At the hybrid DFT (HSE06) level, Y₃NiGa₃Si₂ [#189] shows a theoretical band gap of 0.00 eV. According to vdW-DF3-opt1, Y₂ScRh₃Ni₃In₃ [#44] has a theoretical band gap of 0.00 eV. According to hybrid DFT (HSE06), ordered ScNi₄Al₀.₅In₀.₅ [#71] has a theoretical band gap of 0.00 eV. At the DFT (PBEsol) level, ZrPtPdZn [#216] shows a theoretical band gap of 0.00 eV. At the HISS level, HfPd₆Zn [#123] ((001) in-plane biaxial strain of -0.75%) shows a theoretical band gap of 0.00 eV. At the TM level, NiAl₄Ga [#123] shows a theoretical band gap of 0.00 eV. According to optB88-vdW, Au2Ga2Se3Te [C2] has a theoretical band gap of 0.00 eV. At the r2SCAN+D3(BJ)-ATM level, ZrIn₂Ga [#139] shows a theoretical band gap of 0.00 eV. According to LAK, CaInGeH [P3m1] has a theoretical band gap of 0.82 eV. According to HISS, ordered In₀.₄Ga₀.₂Al₀.₄P [#160] has a theoretical band gap of 2.22 eV. At the vdW-DF3-opt2 level, TlBiSTe [#160] (same cell size and shape as KBiSTe) shows a theoretical band gap of 0.60 eV. At the rVV10 level, AgAuN₄Te₂ [#2] (+0.75% strain applied along the [010] axis) shows a theoretical band gap of 0.42 eV.